Computed values

amorphous HfO2 with 6.7 OH per nm², reaction O-H* + RuO4 → O-RuO3(OH)*, 1.19 nm² cell; rev-vdW-DF2//r²SCAN+rVV10 (remark: r2SCAN+rVV10 missed its lab check on barriers; a structure isn't fully relaxed; one patch of a glass that a learned potential made); activation barrier (from the adsorbed state): 1.34 eV
isomerization of the cyclic adsorbate cyclo[C(CH$_3$)(O)CHCHCHCH]* to ring-opened CH$_3$C(O)CHCHCHCH* on Ir(111); r²SCAN+rVV10//rev-vdW-DF2 (remark: not checked against measurements); reaction energy (each species adsorbed separately): -0.23 eV